Sc2Rh5GaB2 (P4/mbm), r2SCAN structure | LAK | ballistic conductance per area (across the (001) plane): 0.324 ×10¹⁵ S/m² | ballistic conductance per area (across the (100) plane): 0.200 ×10¹⁵ S/m² | ballistic conductance per area (across the (110) plane): 0.188 ×10¹⁵ S/m² | ballistic conductance per area (across the (101) plane): 0.317 ×10¹⁵ S/m² | ballistic conductance per area (across the (111) plane): 0.310 ×10¹⁵ S/m²